hydroxylated m-HfO$_{2}$($\bar{1}$11) with 2.3 terminal and 2.3 bridging OH groups per nm², gain peak (mostly the C-O stretch of CO bonded to Mo; the higher in wavenumber of 2 such) in the infrared difference spectrum (after less before, reacting groups only, field normal to the surface, 20 cm-1 line width) of the step Mo(CO)6 → Mo(CO)5* + CO, computational cell 1.3 nm² in area / r2SCAN+rVV10 (remark: not checked against measurements; the product may have lower forms) / increase in infrared intensity per cell (equivalent single line of the same height): 160 km/mol
amorphous SiO2 with 4.1 OH per nm², gain peak (mostly the symmetric C-H stretch of CH3 bonded to O) in the infrared difference spectrum (after less before, reacting groups only, field normal to the surface, 20 cm-1 line width) of the step O-H* + Si(nPr)(OMe)3 → O-Si(nPr)(OMe)2* + MeOH, 1.5 nm² cell / r2SCAN+rVV10 (remark: not checked against measurements; one small patch, and a learned potential made the glass; the product may have lower forms) / increase in infrared intensity per cell (equivalent single line of the same height): 45 km/mol
pristine Si(001)(2×1), gain peak (mostly the Si-H stretch of SiH2 bonded to C and Si) in the infrared difference spectrum (after less before, reacting groups only, field normal to the surface, 20 cm-1 line width) of the step SiH3CH3(g) → SiH2CH3* + H* (at the two atoms of one dimer (bare Si and bare Si)), computational cell 2.4 nm² in area / r2SCAN+rVV10 (remark: not checked against measurements; this method's intensities are noisy on Si and Ge, and weak ones by twofold or more; the product may have lower forms) / increase in infrared intensity per cell (equivalent single line of the same height): 16 km/mol
(0001) facet of hexagonal wurtzite ZnO hydroxylated to 5.6 bridging OH sites per nm², gain peak (mostly the O-H stretch of OH bonded to three Zn) in the infrared difference spectrum (after less before, reacting groups only, field normal to the surface, 20 cm-1 line width) of the step O-H* + MoO2Cl2 → O-MoO2Cl* + HCl, computational cell 1.1 nm² in area / r2SCAN+rVV10 (remark: not checked against measurements; the slab has an unscreened polarization field; the product may have lower forms) / increase in infrared intensity per cell (equivalent single line of the same height): 9.1 km/mol
bare Ru(0001), gain peak (mostly the wag of NH2 bonded to N and Ru) in the infrared difference spectrum (after less before, reacting groups only, field normal to the surface, 20 cm-1 line width) of the step N2H4 → NHNH2* + H* (N2H4 dissociates at a bond to H), 1.0 nm² cell / r2SCAN+rVV10 (remark: not checked against measurements; the product may have lower forms) / increase in infrared intensity per cell (equivalent single line of the same height): 22 km/mol
AlN(10-10), with one NH2 on each top Al and one H on each top N, gain peak (mostly the N-H stretch of hydrogen-bonded NH bonded to three Al) in the infrared difference spectrum (after less before, reacting groups only, field normal to the surface, 20 cm-1 line width) of the step N-H* + Hf(NEtMe)4 → N-Hf(NEtMe)3* + HNEtMe, 0.9 nm² cell / r2SCAN+rVV10 (remark: not checked against measurements; noisy force constants; the product may have lower forms) / increase in infrared intensity per cell (equivalent single line of the same height): 21 km/mol
Ge(100)-(2×1) with the dangling bond of each dimer atom saturated by H, gain peak (mostly the N-C stretch of CH3 bonded to N) in the infrared difference spectrum (after less before, reacting groups only, field normal to the surface, 20 cm-1 line width) of the step Ge-H* + Hf(NEtMe)4 → Ge-Hf(NEtMe)3* + HNEtMe, computational cell 1.3 nm² in area / r2SCAN+rVV10 (remark: not checked against measurements; this method's intensities are noisy on Si and Ge, and weak ones by twofold or more; the product may have lower forms) / increase in infrared intensity per cell (equivalent single line of the same height): 13 km/mol
amorphous Al$_{2}$O$_{3}$ surface model (OH coverage = 7.2 nm⁻²), gain peak (mostly the umbrella of CH3 bonded to Si) in the infrared difference spectrum (after less before, reacting groups only, field normal to the surface, 20 cm-1 line width) of the step O-H* + SiMe3(NMe2) → O-SiMe3* + HNMe2, computational cell 1.1 nm² in area / r2SCAN+rVV10 (remark: not checked against measurements; one small patch, and a learned potential made the glass; the product may have lower forms) / increase in infrared intensity per cell (equivalent single line of the same height): 33 km/mol
β-Si3N4(0001) with 6.0 NH2 and 6.0 NH per nm², gain peak (mostly the O-C stretch of CH3 bonded to O) in the infrared difference spectrum (after less before, reacting groups only, field normal to the surface, 20 cm-1 line width) of the step N-H* + Hf(OMe)4 → N-Hf(OMe)3* + MeOH, 1.5 nm² cell / r2SCAN+rVV10 (remark: not checked against measurements; the product may have lower forms) / increase in infrared intensity per cell (equivalent single line of the same height): 160 km/mol
bixbyite In$_{2}$O$_{3}$(111) hydroxylated to 3.4 bridging OH groups per nm², gain peak (mostly the O-H stretch of OH bonded to three In) in the infrared difference spectrum (after less before, reacting groups only, field normal to the surface, 20 cm-1 line width) of the step O-H* + MoO2Cl2 → O-MoO2Cl* + HCl, computational cell 1.8 nm² in area / r2SCAN+rVV10 (remark: not checked against measurements; the product may have lower forms) / increase in infrared intensity per cell (equivalent single line of the same height): 1.9 km/mol
H-covered In0.5Ga0.5P(001)-2×2, gain peak (mostly the scissor of PH2 bonded to P) in the infrared difference spectrum (after less before, reacting groups only, field normal to the surface, 20 cm-1 line width) of the step PH3(g) + H* → PH2* + H2(g) (at a surface P atom; with one H on each dimer), computational cell 1.3 nm² in area / r2SCAN+rVV10 (remark: not checked against measurements; the product may have lower forms) / increase in infrared intensity per cell (equivalent single line of the same height): 6.9 km/mol
bare Cu(111), gain peak (mostly the C-C stretch of CH bonded to two C) in the infrared difference spectrum (after less before, reacting groups only, field normal to the surface, 20 cm-1 line width) of the step aniline → NHPh* + H* (aniline dissociates at a bond to H), 0.9 nm² cell / r2SCAN+rVV10 (remark: not checked against measurements; the product may have lower forms) / increase in infrared intensity per cell (equivalent single line of the same height): 2.1 km/mol